DFT results

With HSE06 on r²SCAN geometries, we obtain for an O atom (bonded to 2 In and 1 Zn at 1.88 to 2.19 Å) in amorphous indium gallium zinc oxide with an atomic ratio of In:Ga:Zn = 2:1:1 (pristine structure from quench run 4) (remark: such values missed their lab check; a learned potential made the glass) a ¹⁷O C_Q of 4.95 MHz.

Calculations on an O atom (bonded to 3 In and 1 Zn; 2.87 Å from the defect) at interstitial H (charge +1; as a hydroxyl; nearest metals Zn at 2.4 Å, Zn at 2.4 Å, In at 2.5 Å, Ga at 2.6 Å and Ga at 2.9 Å) in amorphous InGaZnO4 quenched at 3 K/ps with HSE06 on r²SCAN geometries (remark: such values missed their lab check; a learned potential made the glass; includes a lasting rearrangement of the glass) yield a ¹⁷O C_Q of 1.09 MHz.

Calculations on an O atom (bonded to 2 In and 2 Zn; 2.66 Å from the defect) at an O vacancy (charge +2; the missing O was bonded to 1 In, 1 Ga and 2 Zn; nearest metals Zn at 2.1 Å, Zn at 2.2 Å, In at 2.4 Å, Ga at 2.5 Å and In at 3.0 Å) in amorphous indium gallium zinc oxide with an atomic ratio of In:Ga:Zn = 2:1:3 with HSE06 on r²SCAN geometries (remark: such values missed their lab check; a learned potential made the glass) yield a ¹⁷O C_Q of -2.84 MHz.

Calculations on an O atom (bonded to 1 Ga and 3 Zn; 3.56 Å from the defect) at an O vacancy (charge +2; the missing O was bonded to 2 In and 2 Zn; nearest metals In at 2.0 Å, In at 2.2 Å, Zn at 2.7 Å, Zn at 3.2 Å and Zn at 3.7 Å) in amorphous indium gallium zinc oxide with an atomic ratio of In:Ga:Zn = 1:3:2 with HSE06 on r²SCAN geometries (remark: such values missed their lab check; a learned potential made the glass) yield a ¹⁷O C_Q of 2.37 MHz.

Calculations on an O atom (bonded to 2 In and 1 Zn; 2.80 Å from the defect) at interstitial H (charge -1; as a hydroxyl; nearest metals In at 2.4 Å, In at 2.5 Å, Ga at 2.6 Å, Zn at 2.7 Å and Zn at 2.8 Å) in amorphous indium gallium zinc oxide with an atomic ratio of In:Ga:Zn = 3:1:2 with LAK on r²SCAN geometries (remark: such values missed their lab check; a learned potential made the glass; metals trap two of the electrons, and in HSE06 such forms are almost never as stable as charge +1) yield a ¹⁷O C_Q of 5.15 MHz.

With r2SCAN meta-GGA, we obtain for an O atom (bonded to 2 In, 1 Ga and 1 Zn; to 1 In, 1 Ga and 1 Zn without the defect; 3.24 Å from the defect) at interstitial H (charge -1; as a hydroxyl; nearest metals Ga at 2.4 Å, In at 2.6 Å, In at 2.7 Å, In at 3.2 Å and In at 3.2 Å) in amorphous indium gallium zinc oxide with an atomic ratio of In:Ga:Zn = 2:2:1 (remark: such values missed their lab check; a learned potential made the glass; metals trap two of the electrons, and in HSE06 such forms are almost never as stable as charge +1; includes a lasting rearrangement of the glass) a ¹⁷O C_Q of 2.80 MHz and an asymmetry parameter η of the electric field gradient tensor of 0.50.

With HSE06 on r²SCAN geometries, we obtain for an O atom (bonded to 1 Ga and 3 Zn; 3.28 Å from the defect) at interstitial H (charge -1; as a hydroxyl; nearest metals Zn at 2.4 Å, Zn at 2.5 Å, Ga at 2.8 Å, Ga at 2.9 Å and Zn at 2.9 Å) in amorphous indium gallium zinc oxide with an atomic ratio of In:Ga:Zn = 1:3:6 (remark: such values missed their lab check; a learned potential made the glass; it may ionize in a larger cell; metals trap two of the electrons, and in HSE06 such forms are almost never as stable as charge +1) a ¹⁷O C_Q of 2.62 MHz.